First-principles data

* TaNbC2 (P-6): GGA-PBEsol density of states within about 0.4 eV of the Fermi level 0.521 states/eV per atom
* C14 VBe2 (P63/mmc, hexagonal): SCAN (remark: doubtful) density of states within about 0.4 eV of the Fermi level 0.623 states/eV per atom
* Ir3Ge7-type molybdenum antimonide, pressurized to 4 GPa: AM05 (remark: doubtful) density of states within about 0.4 eV of the Fermi level 0.715 states/eV per atom
* cobalt ferrite (Fd-3m, cubic), biaxially strained by +1% in the (001) plane: GGA-PBEsol density of states within about 0.4 eV of the Fermi level 0.813 states/eV per atom, spin polarisation near the Fermi level -91.67 %, largest spin moment on one atom 2.201 μB, energy relative to the unstrained cell 1.059 meV/atom, mean in-plane stress, positive in tension 1.939 GPa
* ZrTiCr2Fe2 (Amm2), -3% biaxial strain in the (010) plane, other dimensions held: GGA-PBE density of states within about 0.4 eV of the Fermi level 1.076 states/eV per atom, spin polarisation near the Fermi level -2.04 %, largest spin moment on one atom 0.869 μB, energy relative to the unstrained cell 32.79 meV/atom, mean in-plane stress, positive in tension -13.41 GPa
* ScRh6C2S2 (Pm): GGA-PBEsol density of states within about 0.4 eV of the Fermi level 0.590 states/eV per atom
* Nb5ZrCN5 (P3m1, trigonal): GGA-PBE density of states within about 0.4 eV of the Fermi level 0.289 states/eV per atom
* niobium molybdenum silicide Nb3MoSi8 (P2/m, monoclinic): optB88-vdW density of states within about 0.4 eV of the Fermi level 0.313 states/eV per atom
* Ti-V-Ga compound TiVGa5 (Pmc21, orthorhombic), biaxially strained by +2% in the (010) plane: GGA-PBEsol density of states within about 0.4 eV of the Fermi level 0.499 states/eV per atom
* zirconium vanadium oxide ZrVO4 (Pmc21, orthorhombic), spin-unpolarized: rev-vdW-DF2+U density of states within about 0.4 eV of the Fermi level 0.367 states/eV per atom
* magnesium nickel sulfide MgNiS2 (Fd-3m, cubic): rVV10 density of states within about 0.4 eV of the Fermi level 0.451 states/eV per atom, spin polarisation near the Fermi level 7.27 %, largest spin moment on one atom 1.037 μB
* manganese ditelluride (Pa-3, cubic): GGA-PBEsol density of states within about 0.4 eV of the Fermi level 0.748 states/eV per atom, spin polarisation near the Fermi level -23.90 %, largest spin moment on one atom 3.433 μB [measured: ordered moment = 5 μB (pyrite, for Mn)]